[HSE06-D3(BJ)//r2SCAN+rVV10] α-cristobalite SiO2(101) terminated by 4.9 non-geminal single silanol groups per nm², reaction O-WCl4* + N2H4 → O-WCl3(NHNH2)* + HCl (co-reactant's ligand exchange; following O-H* + WCl5 → O-WCl4* + HCl; the grafted W is bonded to one O and one OH of the surface), 1.63 nm² supercell (remark: r2SCAN+rVV10 missed its lab check on barriers; other bonds change too; the saddle may be that of another motion): reverse barrier (from the adsorbed products) = 0.28 eV, overall barrier (largest rise from any state to a later one, desorption included) = 1.75 eV
[r2SCAN+rVV10] Zn_n (n = 4) on bare rutile-phase TiO2(110), unreacted on the surface (remark: this method missed its lab check; depends on the slab's thickness; the flat form isn't level): energy of the heaped or upright form less the flat-lying form = 0.63 eV
[r2SCAN meta-GGA] AlTi2C (P6_3/mmc, hexagonal), argon interstitial migration, on the way Ar takes a site of Al and pushes that atom out, at the highest saddle for diffusion within the (001) plane, Ar next to 2 Ti and 3 Al, host Al displaced off the lattice sites (remark: rough, from a coarse k-mesh): relaxation volume = 16.0 Å³
[r2SCAN+rVV10] polar orthorhombic (Pca21) HfO2 with Gd on 6.25% of the cation sites and compensating vacancies on 1.56% of the O sites, clamped to the polar phase's (111) plane at -2% biaxial strain, in its own lowest orientation, one quasi-random Hf30Gd2O63 cell (remark: not checked against measurements; 4f levels left out): calculated band gap (counting any defect levels) = 3.75 eV